[DFT-HSE06] Rh2Cr [P63/mmc], (0001)-oriented surface, 12.7 Å thick layer: work function = 4.52 eV
[vdW-DF2] SnAg5Sc6 [Immm], (001)-oriented surface, 21.7 Å thick layer: work function = 3.99 eV